Simulation summary

ordered Ga0.8In0.2Sb [No. 44] | DFT (PBEsol) (remark: without LO-TO splitting) | highest-frequency Γ mode without LO–TO splitting 215 cm-1